Calculated properties

hexagonal AuYSb (space group P63/mmc, #194) / r2SCAN / sunlight absorbed by an opaque piece: 49 % / daylight through a 10 nm film: 20 % / width of hyperbolic range: 0.00 eV / mean interband ε2 from 800 to 2500 nm: 19